* Zn₃SSeTe (Cm, no. 8): DFT-PBEsol Debye temperature ΘD from the average sound velocity 273.8 K
* ordered Mg₀.₈Zn₀.₂Te (R3m, no. 160): DFT-PBEsol Debye temperature ΘD from the average sound velocity 186.7 K
* CsIrSe₂ (P3̄m1, no. 164): DFT-HSE06 Debye temperature ΘD from the average sound velocity 241.9 K
* BaAu2SiTe3Se (P1): DFT-PBEsol Debye temperature ΘD from the average sound velocity 130.8 K
* ZnPt₅ (C2/m, no. 12): DFT-PBEsol Debye temperature ΘD from the average sound velocity 265.6 K
* ordered ScSe₀.₅S₀.₅ (R3̄m, no. 166): PET-OMat-S (machine-learned potential) Debye temperature ΘD from the average sound velocity 389.8 K
* HfTiZnGa (I4̄m2, no. 119): DFT-PBEsol Debye temperature ΘD from the average sound velocity 321.2 K
* Na2CuAg3Cl6 (C2): PET-OMat-S (machine-learned potential) Debye temperature ΘD from the average sound velocity 122.8 K
* MgSn2Sb2 (Cmc21): DFT-r2SCAN Debye temperature ΘD from the average sound velocity 153.7 K
* ordered Cs₀.₇₅K₀.₂₅I (Cmmm, no. 65): PET-MAD-S 1.6 (machine-learned potential) Debye temperature ΘD from the average sound velocity 104.8 K
* KIrTe₂ (P6₃/mmc, no. 194): DFT-PBEsol Debye temperature ΘD from the average sound velocity 196.4 K
* ordered PbHf₀.₅Ti₀.₅O₃ (R3, no. 146): DFT-PBEsol Debye temperature ΘD from the average sound velocity 232.0 K
* CuZnIn (F4̄3m, no. 216): DFT-PBEsol Debye temperature ΘD from the average sound velocity 234.2 K
* MgRh2Al (P4/mmm): HISS Debye temperature ΘD from the average sound velocity 500.8 K
* RbPbSbCl₆ (P312, no. 149): DFT-PBEsol Debye temperature ΘD from the average sound velocity 111.0 K
* HgZn₅S₄Se₂ (P3m1, no. 156): DFT-PBEsol Debye temperature ΘD from the average sound velocity 277.0 K